DD-PBE0 on HSE06 geometries run on 4H-SiC (space group P63mc), interstitial Ir, 4H polytype, charge +2, spin 1/2, about Cs symmetry, nucleus: Si with 4 C at 1.76 to 2.04 Å and 1 Ir at 2.18 Å, 2.18 Å from the atom with the most spin (remark: this charge is never the stable one; sensitive to the k-mesh; the isotropic part lacks core polarization) finished: isotropic ²⁹Si hyperfine coupling a = -5.35 MHz, axial ²⁹Si hyperfine coupling b (A∥ = a + 2b) = -6.83 MHz
DD-PBE0 on HSE06 geometries run on monoclinic ZrO2 (space group P21/c), Mg on Zr's site next to Si on Zr's site, charge -1, spin 1/2, about C1 symmetry, nucleus: Si with 4 O at 1.60 to 1.68 Å, part of the defect, 3.28 Å from the atom with the most spin (remark: this charge is never the stable one; the isotropic part lacks core polarization) finished: isotropic ²⁹Si hyperfine coupling a = 1.52 MHz, axial ²⁹Si hyperfine coupling b (A∥ = a + 2b) = -0.44 MHz
r2SCAN on HSE06 geometries run on Si2N2O (space group Cmc21), Mn on Si's site, charge 0, spin 3/2, about C1 symmetry, nucleus: Si with 1 O at 1.62 Å and 3 N at 1.71 to 1.73 Å, 3.03 Å from the atom with the most spin (remark: the isotropic part lacks core polarization) finished: isotropic ²⁹Si hyperfine coupling a = -6.53 MHz, axial ²⁹Si hyperfine coupling b (A∥ = a + 2b) = -0.90 MHz
PBEsol on HSE06 geometries run on o-hafnium dioxide (space group Pca2_1, orthorhombic), substitutional silicon impurity at the hafnium site adjacent to a substitutional titanium impurity at the hafnium site, charge -3, spin 3/2, about C1 symmetry, nucleus: Si with 3 O at 1.67 to 1.70 Å, part of the defect, 3.24 Å from the atom with the most spin (remark: a state with opposed spins is lower; the ground state is unsure; the electron may be partly the host's own; the isotropic part lacks core polarization) finished: isotropic ²⁹Si hyperfine coupling a = -504 MHz, axial ²⁹Si hyperfine coupling b (A∥ = a + 2b) = -17.8 MHz
DD-PBE0 on HSE06 geometries run on diamond cubic silicon, substitutional selenium adjacent to a chlorine interstitial, charge 0, spin 1/2, about Cs symmetry, nucleus: Si with 4 Si at 2.35 to 2.37 Å, 5.82 Å from the atom with the most spin, mean of 2 alike (remark: probably depends on the cell's size; sensitive to the k-mesh; the isotropic part lacks core polarization) finished: isotropic ²⁹Si hyperfine coupling a = -19.4 MHz, axial ²⁹Si hyperfine coupling b (A∥ = a + 2b) = -0.34 MHz
r2SCAN on HSE06 geometries run on ordered Hf0.5Zr0.5O2 (space group Pc, monoclinic), substitutional gallium impurity at the hafnium site adjacent to a substitutional silicon impurity at the hafnium site, polar orthorhombic phase, Hf and Zr in alternate (001) planes, charge 0, spin 1/2, about C1 symmetry, nucleus: Si with 6 O at 1.74 to 1.91 Å, part of the defect, 1.74 Å from the atom with the most spin (remark: a lower, rearranged state exists; the isotropic part lacks core polarization) finished: isotropic ²⁹Si hyperfine coupling a = 31.3 MHz, axial ²⁹Si hyperfine coupling b (A∥ = a + 2b) = -0.68 MHz
r2SCAN on HSE06 geometries run on hafnon (hafnium orthosilicate), silicon-on-hafnium antisite defect adjacent to a silicon-on-hafnium antisite defect, charge +1, spin 1/2, about C1 symmetry, nucleus: Si with 4 O at 1.60 to 1.71 Å, part of the defect, 7.07 Å from the atom with the most spin (remark: the isotropic part lacks core polarization) finished: isotropic ²⁹Si hyperfine coupling a = 0.01 MHz, axial ²⁹Si hyperfine coupling b (A∥ = a + 2b) = -0.04 MHz
PBEsol on HSE06 geometries run on zinc-blende Si0.5Ge0.5, substitutional mercury impurity at the silicon site, an ordered alloy, charge 0, spin 1, about C3v symmetry, nucleus: Si with 4 Ge at 2.40 Å, 5.97 Å from the atom with the most spin, mean of 6 alike (remark: the ground state is unsure; the isotropic part lacks core polarization) finished: isotropic ²⁹Si hyperfine coupling a = -3.32 MHz, axial ²⁹Si hyperfine coupling b (A∥ = a + 2b) = -1.20 MHz